Simulation summary

gas-phase ion-pair formation e⁻ + SnCl2(NCMe) → SnCl(NCMe)⁺ + Cl⁻ + e⁻, NCMe: acetonitrile by r²SCAN-D4//ωB97X-D3(BJ) (remark: not checked against measurements) -> thermochemical threshold E_th(0 K) 6.46 eV
polar dissociation of an isolated V(NH2)4 molecule to V(NH2)3⁺ and NH2⁻ by electron impact by ωB97M-V//ωB97X-D3(BJ) (remark: not checked against measurements) -> thermochemical threshold E_th(0 K) 9.53 eV
electron-impact fragmentation of IrOI gas into the cation IrI⁺ and the atomic anion O⁻ by B2GP-PLYP-D3(BJ)//ωB97X-D3(BJ) (remark: not checked against measurements; a ground state's spin is unsure) -> thermochemical threshold E_th(0 K) 12.21 eV
gas-phase dissociative ionization e⁻ + Ir(thd)(CO) → Ir(CO) + thd⁺ (rearranged) + 2 e⁻, thd: 2,2,6,6-tetramethyl-3,5-heptanedionato by B2GP-PLYP-D3(BJ)//ωB97X-D3(BJ) (remark: not checked against measurements) -> thermochemical threshold E_th(0 K) 9.80 eV